DFT results

1. the reaction Ru(cymene)(chd)* → Ru(cyclo[C(C(CH3)2)CHCHC(CH3)CHCH])(chd)* + H* on Ru(0001) precovered with 5.7 NH per nm², 1.59 nm² cell, chd: 1,3-cyclohexadiene, cymene: p-cymene: harmonic transition-state theory on optB88-vdW//rev-vdW-DF2 (remark: the same calculation in rev-vdW-DF2 missed its lab check on clean surfaces' barriers; the barrier may be too high, as the path starts above the reactants' lowest state; may be too fast, as any rise to the separated fragments isn't counted) log10 of the forward rate constant in s⁻¹ at 200 °C 2.4, log10 of the forward rate constant in s⁻¹ at 300 °C 4.2, log10 of the forward rate constant in s⁻¹ at 400 °C 5.4
2. CHNH₂(a) → CNH₂(a) + H(a) on the Mo(321) facet: harmonic transition-state theory on optB88-vdW//rev-vdW-DF2 (remark: the same calculation in rev-vdW-DF2 missed its lab check on barriers) log10 of the forward rate constant in s⁻¹ at 200 °C 9.2, log10 of the forward rate constant in s⁻¹ at 300 °C 9.9, log10 of the forward rate constant in s⁻¹ at 400 °C 10.4, lg(k_rev/s⁻¹) at 300 °C, site-normalised, unit coverages 3.0